Calculated properties

W on the Ni site at the (011) twin boundary in MnP-type NiSi (one solute atom per 0.66 nm²) was studied in RPBE (remark: not checked against measurements), where its segregation energy at the most stable site, relative to a substitutional site in bulk NiSi (negative = favorable segregation) equals -0.15 eV.